Computed values

ZrN (zirconium nitride) (Fm3̄m, no. 225), vacancy-assisted palladium migration, N-site substitutional–vacancy pair, vacancy also on the N site by optB86b-vdW on r2SCAN geometries (remark: not checked against measurements) → solute–vacancy binding energy (positive = attractive) 0.03 eV